Within DFT (r2SCAN), spinel zinc gallate (face: (1 1 1)) is found to have a (111) surface energy (lowest-energy termination) of 1.83 J m⁻².